At the DFT-r2SCAN level, a V_Cu^× center in CaY2Cu in P4/mmm (32-atom cell) shows an electronic density of states near the Fermi level (within about 0.4 eV) of 1.093 states/eV per atom.
At the rMS-RPBEl level, Zn substituting for Ga in Ca2GaAl2 in C2/m (1 in 6) shows an electronic density of states near the Fermi level (within about 0.4 eV) of 0.452 states/eV per atom.
At the revTPSS level, Pd2Au7 in P-31m shows an electronic density of states near the Fermi level (within about 0.4 eV) of 0.392 states/eV per atom.
At the DFT-PBEsol level, a La_Sr center in SrPt2Si in P3212 (1 in 9) shows an electronic density of states near the Fermi level (within about 0.4 eV) of 0.399 states/eV per atom.
At the DFT-PBEsol level, a Pt_Co^× center (next to 6 Co, 4 Cu and 2 Pt) in Co3PtCu4 in P2/m (32-atom cell) shows an electronic density of states near the Fermi level (within about 0.4 eV) of 0.969 states/eV per atom, a degree of spin polarisation around E_F of -55.71 %, a total magnetic moment per cell of 17.91 μ_B and a largest single-site spin moment (m_max) of 1.745 μ_B.
According to r2SCAN+SOC, a Sc_Rh center in B2 rhodium aluminide (1 in 16) has an electronic density of states near the Fermi level (within about 0.4 eV) of 0.338 states/eV per atom.
At the HSE12s level, a V_Zr^× center (site 4 of 4) in HfZr5N3 in Cmmm (36-atom cell) shows an electronic density of states near the Fermi level (within about 0.4 eV) of 0.450 states/eV per atom.
At the DFT-r2SCAN level, Ti3NbC2N2 in Cmmm shows an electronic density of states near the Fermi level (within about 0.4 eV) of 0.352 states/eV per atom.
According to r2SCAN-L, an Au_W center in WAlO4 in Cmmm (1 in 4) has an electronic density of states near the Fermi level (within about 0.4 eV) of 0.197 states/eV per atom.
According to DFT-HSE06, a La_i^× center in LaZrGe in P4/nmm (24-atom cell) has an electronic density of states near the Fermi level (within about 0.4 eV) of 0.696 states/eV per atom.
According to LAK, Ta2MnOs in P4/mmm has an electronic density of states near the Fermi level (within about 0.4 eV) of 0.561 states/eV per atom and a largest single-site spin moment (m_max) of 0.000 μ_B.
According to DFT-r2SCAN, a Zr_Hf center (site 2 of 2) in ordered Hf0.75Ti0.25N in Cmmm (16.7% Zr) has an electronic density of states near the Fermi level (within about 0.4 eV) of 0.344 states/eV per atom.
At the optB88-vdW level, Be12Nb in I4/mmm shows an electronic density of states near the Fermi level (within about 0.4 eV) of 0.199 states/eV per atom.
At the HISS level, MgMo2Si2 in P4/mbm shows an electronic density of states near the Fermi level (within about 0.4 eV) of 0.061 states/eV per atom.
At the DFT-r2SCAN level, a Nb_Al^× center (site 6 of 6) in ordered Ta0.25Nb0.75Al3 in P2/m (32-atom cell) shows an electronic density of states near the Fermi level (within about 0.4 eV) of 0.224 states/eV per atom.
According to HSEsol, a Re_Cu center in CsCl-type PdCu (1 in 16) has an electronic density of states near the Fermi level (within about 0.4 eV) of 0.296 states/eV per atom.
At the HISS level, Hf2Ir in Fd-3m shows an electronic density of states near the Fermi level (within about 0.4 eV) of 0.644 states/eV per atom.
At the N12 level, SrIr2GaSn in Cmme shows an electronic density of states near the Fermi level (within about 0.4 eV) of 0.444 states/eV per atom.
At the HISS level, MgLa2YO in P4/mmm shows an electronic density of states near the Fermi level (within about 0.4 eV) of 0.679 states/eV per atom.
At the DFT-PBEsol level, MnPd14Cu in P4/mmm shows an electronic density of states near the Fermi level (within about 0.4 eV) of 1.376 states/eV per atom, a degree of spin polarisation around E_F of 6.06 % and a largest single-site spin moment (m_max) of 3.891 μ_B.
At the DFT (LDA) level, V2AlC MAX phase in P63/mmc shows an electronic density of states near the Fermi level (within about 0.4 eV) of 0.556 states/eV per atom.
According to DFT-PBEsol, an Ar_i^× center in YRhAu2 in P4/mmm (32-atom cell) has an electronic density of states near the Fermi level (within about 0.4 eV) of 0.380 states/eV per atom.
At the DFT-HSE06 level, a Zr_Hf^× center (site 1 of 2) in Al4Hf2ZrC6 in R3m (52-atom cell) shows an electronic density of states near the Fermi level (within about 0.4 eV) of 0.094 states/eV per atom.
At the r2SCAN+rVV10+SOC level, a Cu_Ni center in Hf2Ni in I4/mcm (25% Cu) (remark: doubtful: the average over energy may be far from the value at the Fermi level itself, and can even change the other way) shows an electronic density of states near the Fermi level (within about 0.4 eV) of 0.998 states/eV per atom.
According to r2SCAN+SOC, a Pd_Ti center in CaTi2O4 in Cmcm (1 in 12) has an electronic density of states near the Fermi level (within about 0.4 eV) of 0.373 states/eV per atom.
According to DFT-PBEsol, mu-Ta6Co7 has an electronic density of states near the Fermi level (within about 0.4 eV) of 1.177 states/eV per atom.
According to DFT-r2SCAN, Re substituting for W in WTi3C4 in I4/mmm (1 in 4) has an electronic density of states near the Fermi level (within about 0.4 eV) of 0.272 states/eV per atom.
According to DFT-PBEsol, a neutral V-on-Ti antisite (6-fold site) in Ti3VTe6 in R-3 (30-atom cell) has an electronic density of states near the Fermi level (within about 0.4 eV) of 0.715 states/eV per atom, a degree of spin polarisation around E_F of 13.93 %, a total magnetic moment per cell of 7.145 μ_B and a largest single-site spin moment (m_max) of 1.827 μ_B.
According to SCAN+rVV10, a Nb_i^× center in Nb2AuC in R-3m (28-atom cell) has an electronic density of states near the Fermi level (within about 0.4 eV) of 0.470 states/eV per atom.
According to r2SCAN+SOC, a V_C^× center (next to 2 Hf and 4 Nb) in HfNb5C4 in P-1 (30-atom cell) has an electronic density of states near the Fermi level (within about 0.4 eV) of 0.473 states/eV per atom.
At the DFT-PBEsol level, a Ca_i^× center in CaZn in Cmcm (24-atom cell) shows an electronic density of states near the Fermi level (within about 0.4 eV) of 0.740 states/eV per atom.
At the DFT-PBEsol level, a neutral Ba vacancy (site 2 of 2) in Ba3Sc2BiO9 in P-3m1 (30-atom cell) shows an electronic density of states near the Fermi level (within about 0.4 eV) of 0.792 states/eV per atom.